With r2SCAN molecular dynamics, we obtain for one impact of a neutral 50 eV Ar atom on hydroxylated monoclinic HfO2(001), with 7.6 bridging OH per nm², after adding 7.6 HF per nm² (incident along the normal, aimed at a point 0.1 Å from the highest Hf atom, on a line that passes 0.70 Å from F at the top and 1.99 Å from H at the top, slab at 0 K) (remark: not checked against measurements; the total energy wasn't well conserved; one trajectory, not a mean) an Ar kinetic energy after reflection of 7.03 eV, a ratio of outgoing to incoming kinetic energy for scattered argon of 14.1 %, a kinetic energy of the HF ejected from the front of 4.24 eV, a rotational and vibrational kinetic energy of the HF ejected from the front (as it comes clear) of 0.19 eV, a kinetic energy of the H2O ejected from the front of 0.33 eV and a rotational and vibrational kinetic energy of the H2O ejected from the front (as it comes clear, the lower of its 2 distinct values) of 0.10 eV.